Computed values

r²SCAN with HSE06 band edges gives Ta-site Ni (NiTa) in TaSmNaKO₅ in P4/nmm (remark: further charges may be stable) a zero phonon line (hole capture at charge -2) of 2.72 eV, a relaxation energy (hole capture at charge -2) of 1.12 eV, a mean phonon energy (hole capture at charge -2) of 53 meV, a lower bound on the Huang Rhys factor (hole capture at charge -2) of 21.2, a classical barrier to nonradiative capture (hole capture at charge -2) of 0.58 eV and an emission peak if radiative (hole capture at charge -2) of 1.61 eV. HSE06 predicts that Si-site Al (AlSi) in alpha-silicon nitride (Wyckoff position 6c at (0.09, 0.83, 0.29)) (remark: further charges may be stable) has a zero phonon line (electron capture at charge 0) of 5.39 eV, a relaxation energy (electron capture at charge 0) of 0.84 eV, a mean phonon energy (electron capture at charge 0) of 89 meV, a lower bound on the Huang Rhys factor (electron capture at charge 0) of 9.5, a classical barrier to nonradiative capture (electron capture at charge 0) of 6.14 eV and an emission peak if radiative (electron capture at charge 0) of 4.55 eV. r²SCAN with HSE06 band edges predicts that Li-site Mg (MgLi) in beta-lithium orthotantalate in C2/c (8f (0.04, 0.1, 0.13)) (remark: further charges may be stable) has a zero phonon line (hole capture at charge 0) of 4.85 eV, a relaxation energy (hole capture at charge 0) of 1.43 eV, a mean phonon energy (hole capture at charge 0) of 65 meV, a lower bound on the Huang Rhys factor (hole capture at charge 0) of 21.8, a classical barrier to nonradiative capture (hole capture at charge 0) of 2.05 eV and an emission peak if radiative (hole capture at charge 0) of 3.42 eV. r²SCAN with HSE06 band edges gives a native O interstitial (Oᵢ) in NbSbO₄ in Pna2₁ (remark: further charges may be stable) a zero phonon line (electron capture at charge +2) of 2.76 eV and a relaxation energy (electron capture at charge +2) of 2.09 eV. r²SCAN+rVV10 with HSE06 band edges predicts that Al vacancy in BaGaAlTe4 in P4/nbm (remark: further charges may be stable) has a zero phonon line (electron capture at charge +2) of 1.35 eV, a relaxation energy (electron capture at charge +2) of 0.54 eV, an emission peak if radiative (electron capture at charge +2) of 0.82 eV and an emission width at 300 K (electron capture at charge +2) of 0.39 eV. DD-RSH-CAM predicts that a Se monovacancy (VSe) in 2H-tungsten diselenide in P6₃/mmc has a zero phonon line (hole capture at charge -1) of 1.19 eV, a relaxation energy (hole capture at charge -1) of 0.12 eV, a mean phonon energy (hole capture at charge -1) of 17 meV, a lower bound on the Huang Rhys factor (hole capture at charge -1) of 7.0, a classical barrier to nonradiative capture (hole capture at charge -1) of 2.37 eV and an emission peak if radiative (hole capture at charge -1) of 1.07 eV. r²SCAN with HSE06 band edges gives Sr-site Li (LiSr) in SrZrP₂O₈ in P1̄ (remark: further charges may be stable) a zero phonon line (electron capture at charge 0) of 4.44 eV, a relaxation energy (electron capture at charge 0) of 1.49 eV, a mean phonon energy (electron capture at charge 0) of 81 meV, a lower bound on the Huang Rhys factor (electron capture at charge 0) of 18.4, a classical barrier to nonradiative capture (electron capture at charge 0) of 1.45 eV and an emission peak if radiative (electron capture at charge 0) of 2.94 eV. r²SCAN with HSE06 band edges predicts that interstitial Ga in β-Ga2Se3 in Cc has a zero phonon line (hole capture at charge +2) of 1.13 eV, a relaxation energy (hole capture at charge +2) of 0.47 eV, a mean phonon energy (hole capture at charge +2) of 21 meV, a lower bound on the Huang Rhys factor (hole capture at charge +2) of 22.2, a classical barrier to nonradiative capture (hole capture at charge +2) of 0.23 eV and an emission peak if radiative (hole capture at charge +2) of 0.65 eV. r²SCAN with HSE06 band edges predicts that O-site F (FO) in okayamalite (Ca₂SiB₂O₇) (reduced coordinates (0.36, 0.86, 0.75), position 4e) has a zero phonon line (hole capture at charge -1) of 5.64 eV, a relaxation energy (hole capture at charge -1) of 2.59 eV, a mean phonon energy (hole capture at charge -1) of 84 meV, a lower bound on the Huang Rhys factor (hole capture at charge -1) of 30.9, a classical barrier to nonradiative capture (hole capture at charge -1) of 0.90 eV and an emission peak if radiative (hole capture at charge -1) of 3.05 eV. r²SCAN+rVV10 with HSE06 band edges gives a Sn monovacancy (VSn) in SnIn₂MgAs₄ in I4̄2m a zero phonon line (hole capture at charge +1) of 0.60 eV, a relaxation energy (hole capture at charge +1) of 0.56 eV, a mean phonon energy (hole capture at charge +1) of 10 meV, a lower bound on the Huang Rhys factor (hole capture at charge +1) of 53.2 and a classical barrier to nonradiative capture (hole capture at charge +1) of 0.00 eV. r²SCAN+rVV10 with HSE06 band edges predicts that S-site F (FS) in BiAc₂Rb₃S₆ in C2/m (crystallographic position 8j, x/a = 0.23, y/b = 0.34, z/c = 0.71) has a zero phonon line (hole capture at charge 0) of 2.46 eV, a relaxation energy (hole capture at charge 0) of 1.13 eV, a mean phonon energy (hole capture at charge 0) of 18 meV, a lower bound on the Huang Rhys factor (hole capture at charge 0) of 63.2, a classical barrier to nonradiative capture (hole capture at charge 0) of 0.39 eV and an emission peak if radiative (hole capture at charge 0) of 1.32 eV. r²SCAN with HSE06 band edges gives a Dy substitutional on In in ordered In0.5Ga1.5O3 in #2 a zero phonon line (electron capture at charge +1) of 3.00 eV, a relaxation energy (electron capture at charge +1) of 1.15 eV, a mean phonon energy (electron capture at charge +1) of 54 meV, a lower bound on the Huang Rhys factor (electron capture at charge +1) of 21.3, a classical barrier to nonradiative capture (electron capture at charge +1) of 0.74 eV and an emission peak if radiative (electron capture at charge +1) of 1.85 eV. DD-RSH-CAM gives Sc-site Mg (MgSc) in Ga₇ScN₈ in Cm (remark: further charges may be stable) a zero phonon line (electron capture at charge 0) of 2.84 eV, a relaxation energy (electron capture at charge 0) of 0.72 eV, a mean phonon energy (electron capture at charge 0) of 58 meV, a lower bound on the Huang Rhys factor (electron capture at charge 0) of 12.5, a classical barrier to nonradiative capture (electron capture at charge 0) of 1.56 eV and an emission peak if radiative (electron capture at charge 0) of 2.12 eV. HSE06 predicts that C-site Li (LiC) in 4H-silicon carbide (site 2a: 0 0 0.19) (remark: further charges may be stable) has a zero phonon line (electron capture at charge +2) of 1.68 eV, a relaxation energy (electron capture at charge +2) of 0.56 eV, a mean phonon energy (electron capture at charge +2) of 54 meV, a lower bound on the Huang Rhys factor (electron capture at charge +2) of 10.4, a classical barrier to nonradiative capture (electron capture at charge +2) of 0.56 eV and an emission peak if radiative (electron capture at charge +2) of 1.12 eV. r²SCAN with HSE06 band edges gives a native O interstitial (Oᵢ) in Cd₂SO₆H₂ in C2/c a zero phonon line (hole capture at charge -2) of 2.67 eV, a relaxation energy (hole capture at charge -2) of 1.02 eV, a mean phonon energy (hole capture at charge -2) of 49 meV, a lower bound on the Huang Rhys factor (hole capture at charge -2) of 20.8, a classical barrier to nonradiative capture (hole capture at charge -2) of 0.68 eV and an emission peak if radiative (hole capture at charge -2) of 1.66 eV. r²SCAN with HSE06 band edges predicts that Ca on Pr's site in Pr2(HPO3)3·H2O in P21/c (site 4e at 0.09 0.21 0.46) (remark: further charges may be stable) has a zero phonon line (electron capture at charge 0) of 5.66 eV, a relaxation energy (electron capture at charge 0) of 1.33 eV, a mean phonon energy (electron capture at charge 0) of 67 meV, a lower bound on the Huang Rhys factor (electron capture at charge 0) of 19.8, a classical barrier to nonradiative capture (electron capture at charge 0) of 3.51 eV and an emission peak if radiative (electron capture at charge 0) of 4.33 eV.